First-principles data

Zr5Rh2In4 [Pbam, orthorhombic], r2SCAN structure, axes c < a < b | DFT (PBEsol) | ballistic conductance per area (across the (111) plane) 0.333 ×10¹⁵ S/m²
rs-AlN with 12.5 cation% Ca and 12.5 cation% Hf, stress-free, one quasi-random Al36Ca6Hf6N48 cell | DFT-LDA (remark: the same calculation in r2SCAN+rVV10 missed its lab check) | energy relative to the wurtzite phase 138.9 meV per formula unit
gas-phase dissociative electron attachment e⁻ + CF3CF2CHF2 → n-C3F7⁻ + H, parent molecule: 1,1,1,2,2,3,3-heptafluoropropane | r²SCAN-D4//ωB97X-D3(BJ) (remark: not checked against measurements) | thermochemical threshold energy at 0 K 2.35 eV
gaseous BF3(C2H4) | PBE0-D3(BJ) | B-F distance (centre to ligand) 1.314 Å | B-C distance (centre to ligand) 3.020 Å | intrinsic atomic orbital charge on the central B 1.04 e | Bader charge on the central B 2.48 e
4H-SiC, gallium on the carbon site (GaC), 4H polytype, hexagonal (h) C site, charge +1, 2 unpaired electrons, no free-carrier scattering, 1e20 defects/cm³, averaged over directions | PBEsol (partly with r²SCAN force constants) + T-matrix and Boltzmann transport (remark: the same calculation in r2SCAN missed its lab check on dopants that give free carriers; leaves out scattering by the defect's spin or reorientation; from a small supercell, whose images affect the defect strongly; sensitive to a small gap between the defect's levels) | lattice thermal conductivity at 300 K (with only the defect's mass change) 198 W/(m K)
H interstitial defect in a low-density amorphous InGaZnO4 network (5.53 g cm⁻³) | r²SCAN + transition-state theory (remark: a learned potential made the glass; the activation energy is too high, to judge by measurements) | standard deviation over samples of the activation energy of the defect's diffusivity (charge +1, 100 to 400 °C) 0.10 eV
Sn monomer on Mo(110), unreacted with the surface | RPBE (remark: the same calculation in r2SCAN+rVV10 missed its lab check) | binding energy against the free atom (positive if bound) 3.86 eV
amorphous mixed oxide of indium, gallium and zinc in the atomic proportions 2:1:2, In atom (bonded to 5 O at 2.04 to 2.30 Å), defect-free, quenched sample 2 | r²SCAN with semicore states (remark: such values missed their lab check, which had only other elements; a learned potential made the glass) | quadrupole coupling C_Q of ¹¹⁵In -274 MHz
HfO2/SiO2 bilayer on (001) silicon, O atom (bonded to 2 Si at 1.60 to 1.70 Å with an angle of 152°; 2.3 Å from the defect's centre; 1.0 Å into the amorphous SiO2 from the Si/SiO2 interface at the channel's upper face) at interstitial H (charge -1; 0.9 Å into the amorphous SiO2 from the Si/SiO2 interface at the channel's upper face) in a stack | PBEsol ΔSCF on HSE06 geometries (remark: atoms' shifts narrowly missed their lab check; one small model of the interface) | core-level O 1s binding-energy shift (relative to the mean line inside the amorphous SiO2 on the channel's upper face without the defect) -1.58 eV | initial-state part of the O 1s shift (relative to the mean line inside the amorphous SiO2 on the channel's upper face without the defect) -0.82 eV | final-state (screening) part of the O 1s shift (relative to the mean line inside the amorphous SiO2 on the channel's upper face without the defect) -0.76 eV
hydrogen-passivated Si0.5Ge0.5(100)-2×1 surface with a single H bonded to every dimer atom, etch step (*Ge)2(*GeH)Si(OH) + H2O(g) + H2O(g) → (*Ge)(*GeH)Si(OH)2 + *GeH + H2O(g) (H2O breaking the Si-Ge back bond, with a second H2O as the proton's relay), at the Si that starts bonded to O at 1.66, Ge at 2.39, Ge at 2.39 and Ge at 2.46 Å, whose 2.39 Å bond breaks, 1.22 nm² cell | HSE06-D3(BJ)//r²SCAN+rVV10 with a ωB97M-V cluster correction (remark: r2SCAN+rVV10 missed its lab check on barriers; one random arrangement of the alloy) | activation barrier (from the adsorbed state) 1.60 eV | transition-state energy (relative to the separated reactants) 0.71 eV | reverse barrier (from the adsorbed products) 1.45 eV
TiO2:Al (rutile, 2 Al_Ti + 1 V_O in 16 f.u.), lowest arrangement found, (110) film strained 50% of the way to the lattice of SnO2, space group Cm, the ideal rutile cell's axes a ≤ b, single domain at 0 K and fixed strain | DFT (PBEsol) (remark: the same calculation in r2SCAN+rVV10 missed its lab check; the rutile cell can't hold a distortion that may lower it; for one orientation of the dopants; the cell is polar, so this may be a frozen ferroelectric's response; undoped rutile TiO2 comes out much too soft) | lowest principal static permittivity 42.4 | middle principal static permittivity 114 | highest principal static permittivity 192
CHNH2* ⟶ CHNH* + H* at the Si-terminated (011) facet of IrSi (lattice constants b < a < c) | optB88-vdW//rev-vdW-DF2 (remark: the same calculation in rev-vdW-DF2 missed its lab check) | activation barrier from the adsorbed reactant 0.93 eV